First-principles data

Calculations on HfZr2Ti3H6 in Pm, no. 6 with DFT (PBEsol) (remark: doubtful: it includes the strain energy of another functional's geometry) yield a mixing enthalpy with respect to Pm ZrTiH2 and Pm HfTiH2 of 1.335 meV atom⁻¹.